First-principles data

chalcopyrite ZnGeAs2; an estimate of the branch point (r²SCAN); charge neutrality level above the VBM -0.04 eV
bilayer AlSe; r²SCAN+rVV10 (remark: this method failed a lab check: work of separation); separation energy per unit area 0.223 J m-2
Pm-3m KTaO3(110) on P4/nmm BaHfN2(001), fit 2; r²SCAN+rVV10 with HSE06 band edges; valence-band offset (KTaO3 minus BaHfN2) -3.54 eV; conduction-band offset (KTaO3 minus BaHfN2) -2.25 eV
Pd20Te7 (11-20) [R-3] on zirconia (001) [P42/nmc]; r²SCAN+rVV10 with HSE06 band edges (remark: this method failed a lab check: a barrier's change between two metals on one substrate); electron injection barrier 1.58 eV; hole injection barrier 4.11 eV
palladium (001) bonded to Sr-terminated orthorhombic perovskite-structured strontium stannate (010); r²SCAN+rVV10 with HSE06 band edges; electron injection barrier 0.899 eV
Al3Mo on amorphous ZrO2; DFT-r2SCAN (remark: a learned potential made the glass); vacuum work function of the electrode cleaved from the insulator 4.16 eV; work per unit area to separate the interface without relaxation 2.06 J m-2
film of barium oxide (100) [Fm-3m] on barium fluoride (111) [Fm-3m]; r²SCAN+rVV10 with HSE06 band edges; valence-band offset (BaO minus BaF2) 4.69 eV; conduction-band offset (BaO minus BaF2) -0.922 eV
SrFI/molybdenum ditelluride vdW heterojunction; r²SCAN+rVV10; Eb 11.8 meV Å⁻²; interlayer distance d 3.92 angstrom; interfacial dipole -0.0937 eV
film of ScRh3 (100) [Pm-3m] on Zr5Ge3 (10-10) [P63/mcm], lattice match 2; r²SCAN+rVV10; work of separation per unit area 5.05 J m-2; shortest interatomic distance across the interface 2.48 angstrom; work function of ScRh3 minus that of Zr5Ge3 1.37 eV
cobalt aluminide (110) bonded to N-terminated tantalum nitride (0001) (tungsten carbide type); r²SCAN+rVV10; interface separation energy 4.22 J m-2; work of adhesion (limited to the metal's work of cohesion) 4.22 J m-2; angle of contact 54.7 deg; equilibrium interfacial distance d0 1.32 angstrom
gallium germanium telluride/Mo0.25W0.75S2 vdW heterojunction; r²SCAN+rVV10 with HSE06 band edges; conduction-band offset (GaGeTe minus Mo0.25W0.75S2) 0.167 eV
film of cesium lead chloride (100) [Pm-3m] on tungsten diselenide (0001) [P63/mmc]; r²SCAN+rVV10 with HSE06 band edges; valence-band offset (CsPbCl3 minus WSe2) 0.351 eV; conduction-band offset (CsPbCl3 minus WSe2) 0.487 eV
Zn0.8125Mg0.1875Se/Ge on Ge(110); HSE06 + SOC; valence-band offset (Zn0.8125Mg0.1875Se minus Ge) -1.69 eV; calculated band gap Eg of Zn0.8125Mg0.1875Se 2.50 eV; calculated band gap Eg of Ge 0.716 eV
Im-3m W(110) on I-42d CuInSe2(101); r²SCAN+rVV10; shortest interatomic distance across the interface 2.48 angstrom; interfacial dipole 0.0248 eV
Fm-3m CdF2(111) on P42/mnm SnO2(100); r²SCAN+rVV10 with HSE06 band edges; valence-band offset (CdF2 minus SnO2) -1.70 eV; conduction-band offset (CdF2 minus SnO2) 0.667 eV
R-3m RbLuSe2(10-14) on I-42d CuGaS2(110); r²SCAN+rVV10; work of separation per unit area 0.487 J m-2; shortest interatomic distance across the interface 2.41 angstrom; interfacial dipole -0.763 eV
film of dihafnium sulfide (10-12) [P63/mmc] on strontium telluride (100) [Fm-3m]; r²SCAN+rVV10 (remark: this method failed a lab check: work of separation); work of separation per unit area 1.14 J m-2
Fm-3m Ir(111) on P-3m1 CaI2(0001); r²SCAN+rVV10; shortest interatomic distance across the interface 3.36 angstrom; interfacial dipole 0.991 eV
film of scandium tantalate (010) [P2/c] on magnesium tungstate (010) [P2/c]; r²SCAN+rVV10 with HSE06 band edges; valence-band offset (ScTaO4 minus MgWO4) 0.435 eV; conduction-band offset (ScTaO4 minus MgWO4) 1.41 eV
film of CsS (011) [Immm] on zinc selenide (110) [F-43m]; r²SCAN+rVV10 with HSE06 band edges; valence-band offset (CsS minus ZnSe) 0.761 eV; conduction-band offset (CsS minus ZnSe) 1.12 eV
yttrium chromium carbide Y3CrC3 [Cmcm]; DFT-r2SCAN; maximum on-site magnetic moment 0.07 μ_B; magnetization 0.06 T; absolute DOS spin polarization at EF 21 %
P6/mmm NbAu2(11-20) on F-43m BN(100); r²SCAN+rVV10 (remark: this method failed a lab check: work of separation); work of separation per unit area 2.87 J m-2
film of sodium peroxide (10-10) [P-62m] on copper indium sulfide (110) [I-42d]; r²SCAN+rVV10 with HSE06 band edges; valence-band offset (NaO minus CuInS2) -1.10 eV; conduction-band offset (NaO minus CuInS2) 1.69 eV
film of LaMg3 (111) [Fm-3m] on niobium gallium carbide (0001) [P63/mmc]; r²SCAN+rVV10; work of separation per unit area 2.83 J m-2; shortest interatomic distance across the interface 2.91 angstrom; work function of LaMg3 minus that of Nb2GaC -1.14 eV